Computed values

When GaN (space group #136) is calculated with HSE06, the theoretical minimum direct band gap is 3.19 eV, the theoretical electronic band gap Eg with SOC included is 3.19 eV, the theoretical density is 5.84 g/cc and the formation energy ΔEcp relative to the most competing phases is 51 meV/atom. In the lab, GaN (2H, P63mc) shows a band gap of 3.39 eV (direct). In the lab, GaN (P63mc) shows a band gap of 3.36 eV (bulk) and a density of 6.087 g/cm³.
We ran HSE06 on Au₄Hf₃O₈ (space group #166) and found that its theoretical minimum direct band gap is 2.60 eV and its theoretical electronic band gap Eg with SOC included is 2.30 eV.
When GeSi₄Cl₂ (space group #164) is calculated with HSE06, the theoretical minimum direct band gap is 1.20 eV and the theoretical electronic band gap Eg with SOC included is 1.08 eV.
When Ca₁₀(O₂)(PO₄)₆ (space group #147) is calculated with HSE06, the theoretical minimum direct band gap is 5.09 eV, the theoretical density is 3.18 g/cc and the formation energy ΔEcp relative to the most competing phases is -17 meV/atom.